DFT results

DFT (PBEsol) predicts that Fe$_{i}$ migration in rutile SnO$_2$ (path: the lowest for long-range travel along one line, charge +3) (remark: the supercell may bias an open shell's anisotropy; not checked against measurements) has a lowest eigenvalue of the saddle-point elastic dipole tensor relative to the orientation-averaged ground state (positive for lattice expansion) of 2.2 eV, a second-largest eigenvalue of the migration dipole tensor P$_{sad}$ − ⟨P$_{gs}$⟩, ground state averaged over its orientations, positive sign for dilation of 2.2 eV and a largest eigenvalue of ΔP$_{ij}$ = P$_{ij}$(saddle) − ⟨P$_{ij}$(ground state)⟩ averaged over orientations (positive for lattice expansion) of 2.4 eV.
HSE06 ΔSCF on r2SCAN geometries gives an O atom (neighbours Ga at 1.82 Å (which has 4 O), Ga at 1.82 Å (4 O), Zn at 2.15 Å (5 O); 2.85 Å from the defect) at interstitial H (charge -1; as H on metal; nearest metals In at 1.8 Å, In at 2.1 Å, Ga at 2.7 Å, Ga at 2.8 Å and In at 3.2 Å) in amorphous In-Ga-Zn oxide (In:Ga:Zn = 2:3:1) (remark: not checked against measurements; a learned potential made the glass; the structure isn't a minimum in HSE06; usually not the lowest form at this charge; includes a lasting rearrangement of the glass; without the cell's charged background, about 0.2 eV higher per unit of positive charge) a XPS chemical shift ΔE$_b$ of the O 1s level relative to its mean in the defect-free film of 0.11 eV.
harmonic transition-state theory on rev-vdW-DF2 gives the reaction Cu(Me-amd)* → Cu* + Me-amd* on Al-terminated θ-CuAl2(001) precovered with 21.9 Cu per nm² (1.46 nm² cell, Me-amd: N,N'-dimethylacetamidinate) (remark: this method missed its lab check on clean surfaces' barriers; the surface itself rearranges; the layer rearranges into a lower form than its reference; an adsorbed state may be short-lived; the layer has a lower arrangement that the search missed; the barrier may be too high, as the path starts above the reactants' lowest state; counts from the reactant's rearranged layer; the top may be too high, as its layer is in a higher form than the reactant's; the layer is metastable; may be too fast, as any rise to the separated fragments isn't counted) a log10 of the rate constant of the forward reaction in s⁻¹ at 200 °C of 5.0, a log10 of the rate constant of the forward reaction in s⁻¹ at 300 °C of 6.4 and a log10 of the rate constant of the forward reaction in s⁻¹ at 400 °C of 7.4.
hybrid DFT (HSE06) gives iodine replacing selenium in 2H-MoSe$_2$ (Δμ$_i$ = 0 for all elements, relative to the elemental phases) (remark: not checked against measurements) a ΔH$_f$ (E$_F$ = E$_{VBM}$ + E$_g$/2) of 1.81 eV, a thermodynamically stable charge state at E$_F$ = E$_{VBM}$ + E$_g$/2 of 1 e, a defect formation energy at the valence band maximum (q = +1) of 1.11 eV and a defect formation energy at the valence band maximum (q = -1) of 3.41 eV.
DFT (r2SCAN) gives InGaZnO4 (R3m) with Lu on 6.25% of the In sites (7.7×10²⁰ cm⁻³) (crystal with Ga and Zn in separate layers, periodic array of neutral dopants, at the undoped r2SCAN lattice, no spin-orbit coupling) (remark: not checked against measurements) a number of free carriers per dopant atom in the host bands of 0.00.
PBEsol on r2SCAN geometries predicts that chromium diffusing by the vacancy mechanism in tetragonal Ti$_2$N (space group P4$_2$/mnm, No. 136) (Ti-site species + V_Ti pair, chemical-potential range cut off by elemental precipitation or spontaneous vacancies, stability against other compounds not imposed) (remark: the same calculation in r2SCAN missed its lab check; diffusion in real samples may be far faster) has a Q with thermal equilibrium vacancies (Ti-rich limit) of 6.65 eV and a Q with thermal equilibrium vacancies (N-rich limit) of 4.44 eV.
DFT (PBEsol) gives a single In adatom at an A step (with a square microfacet) of Pd(111) a nearest-neighbor Pd distance at the step foot of 2.68 Å, an adatom Bader charge at the step's foot of 0.60 e and a magnitude of the Hirshfeld-partitioned spin moment at the step foot of 0.00 μB.
HSE06 on r2SCAN geometries gives an O atom (bonded to 1 In and 2 Ga; 2.92 Å from the defect) at an O vacancy holding one H (charge -1; as H on metal; the missing O was bonded to 4 Ga; nearest metals Ga at 1.4 Å, Ga at 1.8 Å, Ga at 2.3 Å, Ga at 2.5 Å and Ga at 3.3 Å) in In-Ga-O in the amorphous phase (In:Ga at. ratio 1:5) (remark: such values missed their lab check; a learned potential made the glass; it may ionize in a larger cell; metals trap two of the electrons, and in HSE06 such forms are almost never as stable as charge +1) a ¹⁷O quadrupolar coupling constant C_Q of 6.09 MHz.
PBE0-D3(BJ)//ωB97X-D3(BJ) gives the protolytic elimination of HCl from SiCl(CH$_3$)$_3$ + CH$_3$CH$_2$OH to form Si(CH$_3$)$_3$(OCH$_2$CH$_3$) in the gas phase an enthalpy change of the reaction at 298 K of 11.1 kJ/mol.
LAK on r2SCAN geometries gives a Ga atom (bonded to 4 O; to 5 O without the defect; 2.20 Å from the defect) at an O vacancy holding one H (charge +1; as H on metal; the missing O was bonded to 1 In and 2 Ga; nearest metals Ga at 1.8 Å, Ga at 2.2 Å, In at 3.3 Å, In at 3.4 Å and Ga at 3.5 Å) in a-InGaZnO (In:Ga:Zn = 1:2:1) (remark: such values missed their lab check; a learned potential made the glass) a ⁷¹Ga quadrupolar coupling constant C_Q of 38.5 MHz.
hybrid DFT (HSE06) predicts that V_O near the interfaces of a ZrO$_2$/SiO$_2$ bilayer on Si(001) (in amorphous ZrO$_2$, 2.8 Å away from interface 3, which is the second interface between SiO$_2$ and ZrO$_2$, with 4 bonds to Zr) (remark: one site in one model; a metastable level; this method missed its lab check) has an ε$_{vert}$(+1→0) − E$_V$(Si) of 1.27 eV, a lattice relaxation energy following the vertical +1 → 0 transition of 0.90 eV and a ΔQ = (Σ m$_i$ ΔR_i²)^½ between charge states +1 and 0 of 3.2 amu^½ Å.
DFT (r2SCAN) gives a pair made of titanium replacing zirconium and fluorine replacing oxygen in monoclinic ZrO$_2$ (space group P2$_1$/c, No. 14) (q = +1, 3-fold coordinated O site, host O–Zr bond lengths 2.05–2.16 Å) (remark: such values missed their lab check) an O 1s initial-state CLS (binding-energy scale, perfect-crystal reference) of one atom at a distance of 3.1 Å from the defect centre of 0.19 eV, an O 1s initial-state CLS (binding-energy scale, perfect-crystal reference) of one atom at a distance of 3.2 Å from the defect centre of 0.18 eV, an initial-state O 1s core-level binding-energy shift relative to the perfect crystal, averaged over 2 atoms 3.3 Å from the defect center of 0.22 eV, an O 1s initial-state CLS (binding-energy scale, perfect-crystal reference) of one atom at a distance of 3.5 Å from the defect centre of 0.34 eV and an O 1s initial-state CLS (binding-energy scale, perfect-crystal reference) of one atom at a distance of 5.2 Å from the defect centre of 0.33 eV.
optB88-vdW//rev-vdW-DF2 gives PF$_3$ on Ru/Si-terminated CsCl-type RuSi(110) precovered with 6.2 P atoms per square nanometre (0.97 nm² surface supercell) (remark: the same calculation in rev-vdW-DF2 missed its lab check on clean surfaces) a surface binding energy of the adsorbate, E$_b$ (negative if bound) of -0.79 eV and an adsorption energy difference from the bare surface (positive if weaker) of 0.74 eV.
r2SCAN ΔSCF predicts that an O atom (neighbours Ga at 1.84 Å (which has 4 O), Zn at 1.99 Å (4 O), In at 2.11 Å (5 O), In at 2.61 Å (4 O); 3.28 Å from the defect) at an O vacancy with one H 2.6 Å away (charge -1; as H on metal; the missing O was bonded to 2 In and 2 Zn; the metals nearest to the vacant site are In at 1.6 Å, In at 2.0 Å, Zn at 2.2 Å, Zn at 2.3 Å and Ga at 3.4 Å) in low-density amorphous InGaZnO$_4$ (5.24 g/cm³) (remark: not checked against measurements; a learned potential made the glass; metals trap two of the electrons, and in HSE06 such forms are almost never as stable as charge +1; without the cell's charged background, about 0.2 eV higher per unit of positive charge) has a XPS chemical shift ΔE$_b$ of the O 1s level relative to its mean in the defect-free film of -0.44 eV.
r2SCAN with HSE06 band edges gives sulfur replacing oxygen in cubic La$_2$O$_3$ (space group Ia$\bar{3}$, No. 206) (Δμ$_i$ = 0 for all elements, relative to the elemental phases) (remark: not checked against measurements) a ΔH$_f$ (E$_F$ = E$_{VBM}$ + E$_g$/2) of 3.02 eV and a thermodynamically stable charge state at E$_F$ = E$_{VBM}$ + E$_g$/2 of 0.00 e.
ωB97X-D3(BJ) predicts that the reactant complex of the gas-phase protolysis RuCl4 + CH3CH(CH3)OH → Ru(CH3CH(CH3)O)Cl3 + HCl (singlet) has a Hirshfeld group charge Q of the atoms originating from the first reactant of -0.17 e.
DD-RSH-CAM predicts that zinc replacing aluminum in MgAl$_2$O$_4$ spinel (remark: a lower state may be missing; a further charge may be stable; this method missed its lab check) has a most positive thermodynamically stable charge state of 1 e and a lowest stable charge state of -1 e.
DFT (r2SCAN) predicts that an In atom (bonded to 6 O; 3.55 Å from the defect) at an O vacancy (charge +2; the missing O was bonded to 2 In and 2 Zn; nearest metals In at 2.4 Å, In at 2.7 Å, Zn at 2.7 Å, Zn at 2.7 Å and Zn at 2.7 Å) in In-Zn-O in the amorphous phase (In:Zn at. ratio 1:1) (remark: such values missed their lab check, which had only other elements; a learned potential made the glass) has a ¹¹⁵In NQCC (C_Q) of -206 MHz and an EFG tensor asymmetry of 0.63.
optB88-vdW//rev-vdW-DF2 predicts that CO on the Al-precovered (13.2 atoms nm⁻²), Al/Co-terminated CoAl(110) surface (0.91 nm² surface supercell) (remark: the same calculation in rev-vdW-DF2 missed its lab check on clean surfaces) has a surface binding energy of the adsorbate, E$_b$ (negative if bound) of -1.38 eV and an adsorption energy difference from the bare surface (positive if weaker) of 0.84 eV.
r2SCAN+rVV10 gives an adsorbed Al6 cluster on an α-cristobalite SiO$_2$(101) slab with areal densities of 2.4 nm⁻² for OSi(CH3)3 and 2.4 nm⁻² for OH (most stable cluster geometry obtained, surface reaction not included) (remark: this method missed its lab check; may include a change of the surface itself; an atom lies within the surface; includes the cost of raising sunken adatoms to the surface; rests on an intact structure that is metastable against reacting with the surface) a binding energy per atom relative to isolated adatoms (positive = bound) of 1.36 eV and a reaction energy for cluster(N) → cluster(N−1) + isolated adatom, all adsorbed of 2.12 eV.
r2SCAN+rVV10 predicts that HfO$_2$ (Pbcn, SG 60) with aluminum at 12.5% of cation sites, charge neutrality being kept by oxygen vacancies at 3.12% of oxygen sites (epitaxially strained to the (001) plane of the polar phase at -2% biaxial strain, in its own lowest-energy orientation, single Hf$_{28}$Al$_4$O$_{62}$ SQS) has a mean Al charge state from Bader partitioning, positive for electron loss of 2.59 e, a mean Hf charge state from Bader partitioning, positive for electron loss of 2.73 e and a mean O charge state from Bader partitioning, positive for electron loss of -1.40 e.
r2SCAN ΔSCF predicts that a pair made of zirconium replacing yttrium and fluorine replacing oxygen in cubic Y$_2$O$_3$ (space group Ia$\bar{3}$, No. 206) (charge -2, on the Y site with 6 O at 2.25 to 2.33 Å, atom: O with 1 Zr at 2.11 Å and 3 Y at 2.22 to 2.33 Å, 2.1 Å from the defect) (remark: such values missed their lab check; the ground state's spin is unsure) has an O 1s core-level binding energy shift from the defect-free crystal of -0.39 eV, an initial-state component of the oxygen 1s XPS chemical shift, referenced to the defect-free host of -0.23 eV and a final-state contribution to the O 1s core-level shift relative to the perfect crystal of -0.16 eV.
LC-ωPBE-D3(BJ)/SMD//B3LYP-D4 predicts that the aqueous reaction with reactants HF and GeF$_3$(NH$_2$) and products NH$_3$ and GeF$_4$ (pure water as a continuum only, non-dissociated solutes at 1 mol/L) (remark: checked against only a few measurements; the continuum hydrates HF too weakly) has a Gibbs free energy of reaction at 25 °C of 4.5 kJ/mol.
DFT (r2SCAN) predicts that the 9 non-hydroxyl O atoms (those within 4 Å of the defect) at interstitial H (charge +1; as a hydroxyl; nearest metals In at 2.3 Å, In at 2.5 Å, In at 2.6 Å, Zn at 2.7 Å and In at 2.8 Å) in a-InGaZnO (In:Ga:Zn = 3:2:1) (remark: not checked against measurements; a learned potential made the glass; without the cell's charged background, about 0.2 eV higher per unit of positive charge) has an average defect-induced change in the initial-state O 1s binding energy of the same atoms of 0.15 eV.
harmonic transition-state theory on optB88-vdW//rev-vdW-DF2 gives the reaction MoO(acac)2(OH)* → MoO2(acac)2* + H* on Mo(321) (acac: acetylacetonate) (remark: the same calculation in rev-vdW-DF2 missed its lab check on barriers; a lower minimum than the products' lies just after the saddle) a log₁₀(k_−1/s⁻¹), reverse step, per site with θ = 1 for each reacting adsorbate, T = 300 °C of 3.9.
rev-vdW-DF2//r2SCAN+rVV10 predicts that dicobalt hexacarbonyl tert-butylacetylene adsorbed on bare GaN(10-10) (adsorbed without dissociation, 0.55/nm²) (remark: not checked against measurements; at best metastable, as a reacted form is lower in r2SCAN+rVV10) has an adsorption energy, negative when adsorption is favourable of -3.57 eV.
HSE06 ΔSCF predicts that an N atom (bonded to 4 Si at 1.73 to 1.93 Å; 5.0 Å from the defect's centre; 5.5 Å into the amorphous Si3N4 from the interface at the metal face (0001) of Al0.25Ga0.75N) at an N vacancy (charge +3; 3.7 Å into the amorphous Si3N4 from the interface at the N face (000-1) of Al0.25Ga0.75N) in a stack of Si$_3$N$_4$/Al$_{0.25}$Ga$_{0.75}$N (polar faces) (remark: atoms' shifts narrowly missed their lab check; one small model of the interface; includes a wider rearrangement of the stack; atoms move off their sites; a bond of the stack has broken) has a N 1s core-level shift relative to the same atom in the defect-free structure of 2.57 eV.
DFT (r2SCAN) gives an O atom (bonded to 3 In and 1 Ga; 3.54 Å from the defect) at an O vacancy holding one H (charge +1; as H on metal; the missing O was bonded to 4 In; nearest metals In at 2.1 Å, In at 2.2 Å, In at 2.6 Å, In at 2.6 Å and In at 3.7 Å) in a-InGaZnO (In:Ga:Zn = 3:1:1) (remark: not checked against measurements; a learned potential made the glass; without the cell's charged background, about 0.2 eV higher per unit of positive charge; with the core hole its sign may differ) an initial-state O 1s core-level binding energy shift relative to the O average in the defect-free film of 0.25 eV and an initial-state ΔBE(O 1s) vs. the same atom without the defect of 0.00 eV.
hybrid DFT (HSE06) gives diffusion of V_O along the (100) twin interface in monoclinic-phase HfO$_2$ (defect charge 0) (remark: the same calculation in r2SCAN missed its lab check; not relaxed in its magnetic state) an energy of the defect at the boundary minus that of the same defect in bulk HfO$_2$ of 0.01 eV.
transition-state theory on RPBE with r2SCAN+rVV10's prefactor gives an individual W adatom at the Re(0001) B-step with triangular microfacets (remark: the same calculation in r2SCAN+rVV10 missed its lab check on barriers) a hopping rate per path along the step edge, at its foot, at 25 °C of 120000 s⁻¹, a hopping rate per path along the step edge, at its foot, at 100 °C of 3.4e+06 s⁻¹, a hopping rate per path along the step edge, at its foot, at 250 °C of 1.5e+08 s⁻¹ and a hopping rate per path along the step edge, at its foot, at 400 °C of 1.2e+09 s⁻¹.
dielectric-dependent range-separated hybrid r2SCAN predicts that Si-for-Sn substitution in suspended single-layer SnS with puckered (phosphorene-like) structure (remark: the same atoms are lower as another defect; such values missed their lab check) has a double donor level (2+/+) above E$_v$ of 0.50 eV, a double donor level (2+/+) below E$_c$ of 2.59 eV, a (+2/+1) charge transition level relative to the vacuum level of -5.18 eV, a donor level (+/0) above E$_v$ of 1.10 eV, a donor level (+/0) below E$_c$ of 1.98 eV and a (+1/0) charge transition level relative to the vacuum level of -4.57 eV.
HSE06 on r2SCAN geometries gives a Zn atom (bonded to 4 O; 3.31 Å from the defect) at an O vacancy with one H 2.3 Å away (charge -1; as H on metal; the missing O was bonded to 1 In and 4 Zn; the metals nearest to the vacant site are Zn at 1.5 Å, Zn at 1.7 Å, Zn at 2.0 Å, Zn at 2.4 Å and In at 2.4 Å) in In-Zn-O in the amorphous phase (In:Zn at. ratio 1:5) (remark: such values missed their lab check; a learned potential made the glass; it may ionize in a larger cell; metals trap two of the electrons, and in HSE06 such forms are almost never as stable as charge +1) a C_Q(⁶⁷Zn) of -11.2 MHz.